Calculated properties

With PET-OMat-S (machine-learned potential), we obtain for W8TiHf3 (R3m) (-0.8% uniaxial deformation along [0001]) a volume of 18.1 Å3/atom. With vdW-DF-C09, we obtain for Sn4PbSe5 (I4/mmm) (+1.5% uniaxial deformation along [100]) a volume of 27.8 Å3/atom. With HSE03, we obtain for SnGeSeTe (Pmc21) (+1% biaxial strain in the (100) plane) a calculated direct gap E_g,dir of 0.977 eV. When SnMn3N (T1 tetragonal (c/a > 1)) is measured, the ordered moment is 3.5 μB (for Mn, Mn(III) site, approximate, preliminary data, neutron diffraction). With RPBE, we obtain for SnMn3N (R-3m) a DOS within ~0.4 eV of E_F of 0.629 states/eV per atom and a maximum spin magnetic moment on a single atom of 2.694 μ_B. With PBEsol, we obtain for PtCoFe2 (Cmcm) (strained +4.5% in shear between [010] and [100]) a magnetization M of 1.85 μ_B/atom. With PET-OMAD-S (machine-learned potential), we obtain for TlCsF3 (Fm-3m) ((110)-plane biaxial strain: +1.6%, cell clamped out of plane) an E_strained − E_unstrained of 2.378 meV per atom and a direction-averaged in-plane stress σ_ip (positive for tension) of 1.064 GPa. With LDA, we obtain for Pt6FeMn (P4/mmm) a magnetization M of 1.08 μ_B/atom. Calculations on KScTi2O6 (Pmm2) with MACE-MPA-0 (machine-learned potential) yield a volume of 13.0 Å3/atom. With PBE, we obtain for KSbN2O8 (R-3) (-3% biaxial strain in the (0001) plane) a volume of 12.0 Å3/atom. Calculations on Al2SbAs (P-4m2) (P-4m2 order) with PBE yield a calculated bandgap energy of 0.72 eV. With PBEsol, we obtain for InScO3 (R32) (+3% biaxial strain parallel to (0001)) a length of lattice vector a of 5.558 Å, a lattice parameter c of 14.00 Å, a crystallographic density D_x of 5.527 g/cm³, an average distance from each atom to its closest neighbor of 2.123 Å, a min. In–1NN distance of 2.150 Å and a distance from In to its farthest first-shell neighbor of 2.287 Å. Calculations on MgZnO2 (I-42d) with PBE+D3(BJ) yield a Voigt–Reuss–Hill shear modulus of 41.53 GPa, a polycrystalline Young's modulus (Hill) of 113.0 GPa, a C11 of 156.4 GPa, a C12 of 124.7 GPa and a C13 of 122.3 GPa.